[LDA] Bi1 Ge1 Te3 [P1̄, triclinic], Si-on-Ge substitution, 1 in 6 (remark: doubtful: it includes the strain energy of another functional's geometry): substitution energy = 0.31 eV
[r2SCAN+D3(BJ)-ATM] Cs3RbHg2Sn2 [Pm], K substituting for Rb, 1 in 4: substitution energy = 0.04 eV
[r2SCAN] Bi1 P1 Sc2 [R3̄m, rhombohedral], Hf-on-Sc substitution, 1 in 14: substitution energy = 0.83 eV
[PET-MAD-S 1.6 (machine-learned potential)] Ge3 Hf3 Ta2 [P6₃/mcm, hexagonal], As-on-Ge substitution, 1 in 12: substitution energy = -0.30 eV
[optB88-vdW] δ′-Ti2N [I41/amd], Ta substituting for Ti, 1 in 20 (remark: doubtful: it includes the strain energy of another functional's geometry): substitution energy = 0.78 eV
[PBEsol] Fe12 Sc1 [I4/mmm, tetragonal], Cr-on-Fe substitution (site 3 of 3), 1 in 24 (remark: doubtful): substitution energy = -0.03 eV
[PBEsol] ordered Ta₀.₇₅Nb₀.₂₅Mo [P4/mmm, tetragonal], vanadium-on-Nb substitution, 1 in 4: substitution energy = 0.27 eV
[LDA] Ag1 In5 Te8 [P4̄2m, tetragonal], Se-on-Te substitution (next to 1 Ag and 2 In), 1 in 16 (remark: doubtful: it includes the strain energy of another functional's geometry): substitution energy = -0.31 eV
[PBEsol] Ba2 Bi1 O6 Ta1 [R3̄, rhombohedral], C-on-O substitution, 1 in 18: substitution energy = 8.06 eV
[HSE06] Al1 As3 In7 Sb5 [P3m1, trigonal], B-on-Al substitution, 1 in 4 (remark: doubtful: it includes the strain energy of another functional's geometry): substitution energy = 3.64 eV
[BLYP] ordered Ba₀.₅Sr₀.₂₅Ca₀.₂₅ [P4mm, tetragonal], Cs-on-Ba substitution (next to 8 Ba, 4 Ca and 2 Sr), 1 in 16 (remark: doubtful: it includes the strain energy of another functional's geometry): substitution energy = 0.65 eV
[r2SCAN] L12 PtNi₃ [Pm3̄m, cubic], Sc-on-Ni substitution, 1 in 24 (remark: doubtful): substitution energy = -1.78 eV